DFT results

Crystal & Symmetry & Method & Atomic volume [Å3/atom] \\
\hline
Pb5TeSe4 & P-1 & r²SCAN & 30.5 \\
Li2ZnSiSe2Te2 & C2 & PBEsol & 24.9 \\
PtAgCu2Al6 & Cm & HSE06 & 15.9 \\
Ca$_{2}$Y$_{4}$AlGaO$_{2}$ & I4/mmm, No. 139 & HISS & 21.0 \\
Sr$_{6}$Rh$_{2}$Ag & P-31m, No. 162 & PBEsol & 37.1 \\
Zr$_{2}$Zn$_{3}$ & P4/mbm, No. 127 & PBEsol & 17.3 \\
HfSc$_{3}$Zn$_{2}$Al$_{6}$ & R3m, No. 160 & PBEsol & 17.1 \\
Mg$_{2}$Ge$_{2}$PSb$_{3}$ & C2, No. 5 & PBEsol & 28.5 \\
HfV8Mo2W & P3m1 & PET-OMat-S (machine-learned potential) & 14.8 \\
LaFePtB$_{2}$ & F222, No. 22 & r²SCAN+rVV10 & 14.5 \\
BaAu$_{2}$ZnIn & I-4m2, No. 119 & PET-OMat-S (machine-learned potential) & 25.5 \\
Sc$_{8}$C$_{2}$Bi$_{3}$Pb & Amm2, No. 38 & r²SCAN & 21.8 \\
Co$_{2}$RhNiAgAl$_{5}$ & Amm2, No. 38 & PBEsol & 12.6 \\
YSc$_{3}$Sb$_{3}$Te & Amm2, No. 38 & PET-OMat-S (machine-learned potential) & 26.6 \\
Ba$_{2}$SrPb$_{2}$Nb$_{4}$O$_{15}$ & P3m1, No. 156 & r²SCAN & 13.9 \\
SrCaCd2P3 & Cm & PET-OMAD-S (machine-learned potential) & 22.6 \\
Zn$_{2}$Ge$_{2}$SbP$_{3}$ & C2, No. 5 & PET-OMat-S (machine-learned potential) & 22.5 \\
W$_{3}$Ta$_{3}$Al$_{2}$ & Pmm2, No. 25 & EAM (force field) & 17.6 \\
Ca$_{2}$PtAu & Amm2, No. 38 & CHGNet 0.3.0 (machine-learned potential) & 24.6 \\
Cs$_{2}$Na$_{2}$Tl$_{2}$BiSb & Pm, No. 6 & PBEsol & 38.7 \\
Al$_{3}$GaS$_{4}$F$_{4}$ & P3m1, No. 156 & r²SCAN+D3(BJ) & 19.0 \\
Cu4Zn4Al & I4/mmm & PET-MAD-S 1.6 (machine-learned potential) & 12.8 \\
KNaPdAs2 & Cmcm & vdW-DF2 & 26.7 \\
IrCu & Fddd, No. 70 & r²SCAN+SOC & 13.0 \\
Li$_{5}$AgO$_{4}$ & C2/m, No. 12 & r²SCAN & 10.1 \\
YCu$_{2}$Si$_{2}$ & Fmmm, No. 69 & PBEsol & 15.3 \\
ScInS3 & Cmc21 & HSE06+D3 & 23.7 \\
TaMoSi & Pnma, No. 62 & SevenNet-l3i5 (machine-learned potential) & 15.6 \\
V$_{4}$W$_{3}$ & I4/mmm, No. 139 & PBEsol & 14.1 \\
Sc$_{3}$SeS$_{2}$ & C2/m, No. 12 & PET-OMAD-S (machine-learned potential) & 17.9 \\
Mg$_{2}$Ge$_{2}$SbAs$_{2}$P & C2, No. 5 & r²SCAN & 25.5 \\
ZnSnPSb & Cc, No. 9 & HSE06 & 26.8 \\